LiK4CsSb2 (P63/mmc, No. 194) / an independent-particle absorption spectrum (r²SCAN+rVV10, shifted to HSE06's gap) / maximum theoretical power conversion efficiency (PCE) of a solar absorber layer 50 nm thick: 15.3 % / birefringence (λ = 589 nm): 0.566 / index of refraction n for 589 nm light: 3.22 / calculated absorption onset relative to the band gap: 0.21 eV
Cs2P3 (Fmmm, No. 69) / an independent-particle absorption spectrum (r²SCAN+rVV10, shifted to HSE06's gap) / maximum theoretical power conversion efficiency (PCE) of a solar absorber layer 50 nm thick: 13.5 % / birefringence (λ = 589 nm): 1.874 / index of refraction n for 589 nm light: 3.38 / calculated absorption onset relative to the band gap: 0.46 eV